Simulation summary

Crystal	Space group	Case	Method	Remark	Result
ordered CoGa₀.₅Al₀.₅	#123	+0.8% biaxial strain in the (100) plane	DFT-PBE	-	density of states within about 0.2 eV of the Fermi level 0.542 states/eV per atom; mean Fermi velocity 2.538 10⁵ m/s; energy relative to the unstrained cell 1.068 meV/atom; mean in-plane stress, positive in tension 1.941 GPa
Zn4InScO7	P63/mmc	+3% biaxial strain in the (0001) plane	DFT-r2SCAN	doubtful	energy relative to the unstrained cell 19.21 meV/atom
tin carbide (SnC)	#186	-	GLLB-SC	-	theoretical band gap 1.33 eV
barium protactinium oxide (BaPaO₃)	#221	-	DFT-PBEsol	-	density of states within about 0.2 eV of the Fermi level 0.654 states/eV per atom; spin polarisation near the Fermi level 85.22 %; shear modulus (Hill average) 21.08 GPa; Young's modulus (Hill average) 59.78 GPa; elastic constant C11 221.0 GPa; elastic constant C12 72.03 GPa